HSE06 on r²SCAN geometries run on strontium difluoride (SrF2) [#225], cleavage along the (110) plane, fluorite structure, cleaved between atomic layers 2.05 Å apart, both surfaces terminated by Sr and F (remark: not checked against measurements) finished: relaxed cleavage energy (sum over both faces, 1×1 cell) = 1.137 J/m²
r²SCAN+rVV10 on r²SCAN geometries run on molybdenum monocarbide (MoC) [#187], cleavage along the (10-10) plane, WC-type, stepped cleavage, 5.64 × 5.82 Å surface cell (remark: not checked against measurements) finished: Griffith work of fracture after relaxation (both fracture surfaces together, lowest-energy structure identified by r2SCAN) = 6.85 J/m²
HSE06 on r²SCAN geometries run on CdSe [F-43m], cleavage on the (100) plane, cut between atomic planes 1.53 Å apart, with Se outermost on one side and Cd on the other (remark: not checked against measurements; may depend on the slab's thickness) finished: relaxed cleavage energy (sum over both faces, 1×1 cell) = 2.82 J/m²
PBEsol on rescaled r²SCAN geometries run on elemental rhodium (Rh) [#225], cleavage along a (111) plane doped with Mn at Rh sites, 4.0 Mn atoms/nm² (1 per 4 primitive surface cells), charge-neutral supercell, cleaved between atomic layers 2.19 Å apart (remark: not checked against measurements) finished: relaxed cleavage energy (sum over both faces) = 4.91 J/m²
r2SCAN run on LiTaO3 [R3c], cleavage on the (10-11) plane, LiNbO3-type structure, with a stepped cut in a cell of 5.47 × 9.09 Å at 86° (remark: not checked against measurements; may depend on the slab's thickness; the slab may have begun to change phase, so it may depend on the thickness) finished: Griffith work of fracture after relaxation (both fracture surfaces together, lowest-energy structure identified by r2SCAN) = 2.86 J/m²
r2SCAN run on iron monoaluminide (FeAl) [#221], cleavage along the (211) plane, split-plane cleavage, with Al as the outermost species on one fracture face and Fe on the other (remark: not checked against measurements; a lower, probably false magnetic state was set aside) finished: relaxed cleavage energy (sum over both faces, 1×1 cell) = 5.26 J/m²
r2SCAN run on barium metastannate (BaSnO3) [#221], cleavage along the (100) plane, cubic perovskite, cut between planes 2.07 Å apart, Ba–O-terminated on one side and Sn–O-terminated on the other (remark: not checked against measurements; may depend on the slab's thickness) finished: relaxed cleavage energy (sum over both faces, 1×1 cell) = 2.41 J/m², ideal work of separation W_sep to create two unrelaxed surfaces = 2.50 J/m², rigid separation energy per cut bond = 0.53 eV
r²SCAN+rVV10 on r²SCAN geometries run on scandium (Sc) [#194], cleavage along the (0001) plane, cleaved between atomic layers spaced 2.59 Å apart (remark: not checked against measurements) finished: relaxed cleavage energy (sum over both faces, 1×1 cell) = 3.02 J/m², ideal work of separation W_sep to create two unrelaxed surfaces = 3.03 J/m², ideal cleavage strength (rigid separation, estimated at the opening where the r2SCAN stress peaks) = 12.0 GPa